According to r2SCAN+SOC, Rb2TeAt6 (I4/m) (remark: doubtful) has a harmonic mean of the directional hole effective masses of 0.733 mₑ.
According to optB86b-vdW, a (100)-oriented film of Rh2Ge (about 11 Å thick, with Co for the outermost Rh) has a net magnetic moment μ of 0.17 Bohr magnetons per atom.
According to hybrid DFT (HSE06), BaZrWN4 (P21/m) has a formation energy of -0.97 eV/atom.
At the DFT (r2SCAN) level, the CaHgI2(11-20) surface (R-3m) (15.4 Å film) shows a VBM depth below vacuum of 5.77 eV.
According to DFT (PBEsol), Pd5Se2 (C2/c) has an atomic volume of 15.8 Å³/atom.
According to PET-OMat-S (machine-learned potential), BaMg2Ag2Ga2 (R-3m) (remark: without LO-TO splitting) has a highest Γ-point phonon frequency of 257 1/cm.
According to DFT (PBEsol), Fe2Ir (C2/m) (remark: doubtful: it relaxed to a cell whose proportions differ from the given one's by over 8%) has a net magnetic moment μ of 1.52 Bohr magnetons per atom.
According to DFT (r2SCAN), a neutral Se vacancy defect in ordered ScSe0.5S0.5 (P63/mmc) (32-atom cell) has an average outward relaxation of the first-neighbor shell around the defect of 0.018 Å and a largest atomic shift in the host crystal of 0.034 Å.
At the r2SCAN+SOC level, neutral antisite Se on the Sn sublattice in Ag2CuSnSe4 (I-42m) (32-atom cell) shows an average DOS within approximately ±0.4 eV of the Fermi level of 0.498 states/eV per atom.
According to DFT (PBEsol), a Ta substitutional on Ni in wolframite-type NiMoO4 (1 in 4) (remark: not the ground state) has a substitution energy of -4.95 eV.
At the optB88-vdW level, a neutral C vacancy defect (next to 1 Hf and 5 Ta) in HfTa3C4 (Cmmm) (32-atom cell) shows an average DOS within approximately ±0.4 eV of the Fermi level of 0.281 states/eV per atom.
At the vdW-DF3-opt1 level, a Ga substitutional on Al in V7Al (R-3m) (1 in 4) (remark: doubtful: it includes the strain energy of another functional's geometry) shows a substitution energy of -0.15 eV.